Simulation summary

## WRu₂Cu in P4/mmm, on the lattice of WPt2Cu
DFT (r2SCAN) results
average DOS within approximately ±0.2 eV of the Fermi level: 1.240 states/eV per atom
polarization-averaged intraband plasma energy: 6.284 eV
Drude plasma frequency for light polarized in the basal plane: 6.898 eV
intraband plasma frequency ωp (E ∥ c): 4.827 eV
ρ0λ averaged over transport directions: 5.854 10⁻¹⁶ Ω m²
(ρλ)_ab: 4.982 10⁻¹⁶ Ω m²

## La₂Au₃Zn in Pmm2
hybrid DFT (HSE06) results
average DOS within approximately ±0.2 eV of the Fermi level: 0.583 states/eV per atom

## Ir₂Cd₃ in P3̄m1
BEEF-vdW results
average DOS within approximately ±0.2 eV of the Fermi level: 0.745 states/eV per atom
Hill shear modulus: 20.11 GPa
Young's modulus E in the Hill approximation: 56.66 GPa
C11: 137.2 GPa
C12: 111.3 GPa
C13: 51.72 GPa

## YCuZn in Cmcm
r²SCAN+SOC results
average DOS within approximately ±0.2 eV of the Fermi level: 0.569 states/eV per atom

## MgZr₃Ti₂ in P4/mmm
r²SCAN-L results
average DOS within approximately ±0.2 eV of the Fermi level: 1.128 states/eV per atom

## BaCuSn in P6̄m2, on the lattice of BaAuSn
MS2 results
average DOS within approximately ±0.2 eV of the Fermi level: 0.726 states/eV per atom
mean Fermi speed: 4.001 10⁵ m/s

## TiNi2Al in Fm-3m
hybrid DFT (HSE06) results
average DOS within approximately ±0.2 eV of the Fermi level: 0.625 states/eV per atom
mean Fermi speed: 3.843 10⁵ m/s

## NbWAl in Imma
vdW-DF-cx results
average DOS within approximately ±0.2 eV of the Fermi level: 0.654 states/eV per atom

## La3ZnIn2 in P4/mmm, +2.25% biaxial strain in the (001) plane
hybrid DFT (HSE06) results
average DOS within approximately ±0.2 eV of the Fermi level: 0.628 states/eV per atom
E_strain: 6.149 meV/atom
avg. in-plane stress (+ = tension): 1.361 GPa

## Pd₈SnGe in C2/m
DFT (r2SCAN) results
average DOS within approximately ±0.2 eV of the Fermi level: 0.401 states/eV per atom

## SrAuO₂ in P4/mmm
DFT-PBEsol results
average DOS within approximately ±0.2 eV of the Fermi level: 0.118 states/eV per atom
Hill shear modulus: 49.17 GPa
Young's modulus E in the Hill approximation: 128.7 GPa
C11: 301.1 GPa
C12: 139.7 GPa
C13: 32.38 GPa

## ScZr₃ in Pmm2
LDA (VWN) results
remark: doubtful: the average over energy may be far from the value at the Fermi level itself, and can even change the other way
average DOS within approximately ±0.2 eV of the Fermi level: 0.977 states/eV per atom
mean Fermi speed: 2.457 10⁵ m/s